{"formula": "orthorhombic strontium bismuth tantalate", "sg": "Cmc2_1, No. 36", "case": "lead dopant on a bismuth site (Pb_Bi)", "xc": "the study of a defect (r2SCAN, against HSE06's band edges)", "defect formation energy (DFE) with E_F at the center of the band gap, under defect-favoring growth conditions [eV]": 0.38}
{"formula": "Ta6V7", "sg": "R-3m", "case": "interstitial Br", "xc": "r2SCAN meta-GGA", "binding energy E_b of one inserted Br atom [eV]": -3.66, "excess volume of the cell with one added Br atom over the pristine cell [Å^3]": 23.4, "change in total magnetization of the cell upon insertion of one Br atom [μ_B]": 0.00}
{"formula": "Lu15Bi16TaO48(01-12) surface", "sg": "R3, No. 146", "xc": "r2SCAN meta-GGA", "surface energy γ [J/m²]": 0.51}
{"formula": "indium(III) chloride", "sg": "P6_3/mmc, No. 194", "xc": "r2SCAN+rVV10", "net magnetic moment μ [μB/atom]": 0.00}
{"formula": "YSc3O6", "sg": "Ia-3, No. 206", "case": "chromium dopant on a scandium site (Cr_Sc)", "xc": "r2SCAN, against HSE06's band edges", "donor level below the CBM [eV]": 3.35, "acceptor level position above E_v [eV]": 4.27, "deepest defect level measured from the nearest band edge [eV]": 2.06}
{"formula": "Zr6Ni16Si7 G-phase", "xc": "r2SCAN meta-GGA", "E_form [eV/atom]": -0.79}
{"formula": "chalcopyrite MgSnAs2", "case": "pair: Mg Sn", "xc": "PET-MAD, in a cluster expansion on structures that the potential relaxed and DFT didn't", "order–disorder T_c (MLIP cluster expansion) [K]": 1040, "T for full site disorder (MLIP-based CE) [K]": 1080, "fraction of antisite defects at 1000 K (ML potential cluster expansion) [%]": 4.2, "energy of ordering from the cluster expansion of a machine-learned force field [meV/atom]": 61}
{"formula": "Cu2CdSiTeS3", "sg": "Cm, No. 8", "xc": "r2SCAN+rVV10", "bulk elastic modulus [GPa]": 75}